Computed values

Experiment gives P (black phosphorus, orthorhombic, Cmce) a hole mass of 0.238 m_e (single crystal, cyclotron mass in the a-c plane, field along b). Within SG4, P (R-3m) is found to have a hole mass (harmonic mean over directions) of 1.599 m_e.